Computed values

Task: estimate the LDA result for Na<sub>2</sub>MnSnTe<sub>4</sub> in P-4, #81.
Answer: cell volume per atom 32.6 Å³ per atom

Task: estimate the r2SCAN+rVV10 result for NiTeBr in R3m, #160.
Answer: cell volume per atom 22.8 Å³ per atom

Q: What does PBEsol give for HfPd<sub>2</sub>Cu in I4/mmm, #139?
A: The cell volume per atom is 14.9 Å³ per atom.

Q: What does vdW-DF-cx give for nitrogen (N) in Immm, #71 (at 3 GPa)?
A: The cell volume per atom is 15.6 Å³ per atom.